Simulation summary

compound  case  method  remark  smallest bonded Al–Ru distance [angstrom]  d_max(Al–Ru) [angstrom]  min. Al-Al bond distance [angstrom]  longest Al–Al bond length [angstrom]  Al(surface)-Ru(adsorbate) bond distance [angstrom]
bare RuAl(110) surface  surface Al atom (bonded to 6 Ru and 3 Al, and to Ru of the adsorbate; 0.1 Å above the adsorbate-free surface's top heavy atom) beside intact adsorbed Ru(EtCp)2, adsorption density 1.00 nm⁻²  r²SCAN+rVV10  partly dissociated, with a bond stretched by over 18%; at best metastable, as a reacted form is lower  2.57  2.65  2.96  2.99  2.71